First-principles data

We ran r²SCAN+rVV10 on Ba6PtTi5O18 (10-10) (P3m1) (atoms: as cut) and found that its ionisation energy I at the semilocal level is 4.23 eV and its semilocal electron affinity χ = E_vac − EC is 1.96 eV.

We ran r2SCAN on MgV2O5 (110) (Cmcm) and found that its surface energy per unit area is 0.97 J m-2.